Crystal, Space group, System, Functional, Result
Nb5Mo, Cmmm, -3.6% uniaxial strain along [010], DFT (r2SCAN), longest distance from Mo to its first shell of neighbours 2.893 Å; mean transverse strain 1.242 %
W3Mo, Immm, +1% (010) biaxial strain, DFT (r2SCAN), longest distance from Mo to its first shell of neighbours 2.768 Å; strain normal to the (010) plane -0.811 %
V2MoO8, Cmm2, -, DFT (r2SCAN), longest distance from Mo to its first shell of neighbours 1.901 Å
MoNi5, Cmmm, -, DFT (r2SCAN), longest distance from Mo to its first shell of neighbours 2.526 Å
MoPt2, Immm, -, DFT (r2SCAN), longest distance from Mo to its first shell of neighbours 2.795 Å
beta-MoB, Cmcm, +1.2% biaxial strain in the (100) plane, DFT (r2SCAN), longest distance from Mo to its first shell of neighbours 2.549 Å; strain normal to the (100) plane -0.806 %